[DFT (r2SCAN)] ordered CaHf0.5Ti0.5O3 [I4/m], at 6 GPa (remark: doubtful): hole eff. mass (directional harmonic avg.) = 0.730 m0
[mBEEF] HfS2Te2W [P-3m1], at 3 GPa: density of states N(E) averaged over approximately EF ± 0.4 eV = 0.428 states/eV per atom
[PET-MAD-S 1.6 (machine-learned potential)] AgCdAlTe3 [Cm]: formation energy = -0.48 eV per atom
[PBEsol+D3(BJ)] ordered Ga0.75Al0.25Se0.75S0.25 [P3m1], at 3 GPa: theoretical minimum direct band gap = 1.370 eV
[MACE-MPA-0 (machine-learned potential)] Cl6KNaTh [Cm]: lowest optical phonon frequency at Γ (imaginary shown as negative) = 38.59 cm^-1
[MS2] copper manganite (CuMn2O4) [Fd-3m], spins parallel: magnetic moment per atom = 0.71 Bohr magnetons per atom
[MACE-MPA-0 (machine-learned potential)] GaPd2RhSc4 [R-3m]: volume per atom = 18.1 Å³/atom
[OFR2] ordered Si2.5Sn1.5C [Cm]: density of states N(E) averaged over approximately EF ± 0.2 eV = 0.195 states/eV per atom
[r2SCAN+D3(BJ)] antimony selenoiodide (SbSeI) [Pnma], +0.75% biaxial strain in the (001) plane: ΔE vs. the undeformed cell = 0.419 meV/atom, average in-plane normal stress (+ tensile, − compressive) = 0.297 GPa
[WC] cubic CaMn7O12 (remark: not the ground state; doubtful: it includes the strain energy of another functional's geometry): formation energy = -1.88 eV per atom
[MS0] PbHg4Se2Te3 [I-4m2] (remark: doubtful: the gap is so narrow that the bands may be crossed or inverted): theoretical energy band gap = 0.06 eV
[DFT (PBEsol)] GeNi7Si6 [P4/mmm]: volume per atom = 11.4 Å³/atom
[r2SCAN+SOC] Co3Ni [R-3m]: density of states N(E) averaged over approximately EF ± 0.2 eV = 0.872 states/eV per atom, largest single-site spin moment (m_max) = 1.852 μB, highest atom-resolved orbital moment mL in absolute value = 0.068 μB
[SevenNet-0 (machine-learned potential)] Al2B2InP5 [C2221]: lowest optical phonon frequency at Γ (imaginary shown as negative) = 51.93 cm^-1
[DFT (PBEsol)] Nb2O9Pb3Ti [P-3m1], on the lattice of Ba3Nb2TiO9: C33 = 209.9 GPa, C44 = 72.70 GPa, Poisson's ratio (Hill) = 0.355, longitudinal sound velocity vl (polycrystalline) = 5.263 km/s, polycrystalline transverse sound velocity = 2.495 km/s, Debye temperature (elastic) = 353.8 K
[DFT (r2SCAN)] MgPt3SiZn [R3m]: volume per atom = 15.7 Å³/atom